Computed values

Au₂AgRbSe₂ (No. 12)
functional: DFT-LDA
theoretical electronic band gap: 0.79 eV

CoCrTa₂ (No. 225)
functional: GAM
elastic stiffness coefficient c12: 140.5 GPa
elastic stiffness coefficient c44: 106.8 GPa
maximum site-projected spin moment: 1.275 μ_B
Voigt-Reuss-Hill Poisson ratio ν_VRH: 0.284
polycrystalline longitudinal elastic wave velocity vl: 5.134 km/s
transverse elastic wave velocity in the polycrystal: 2.820 km/s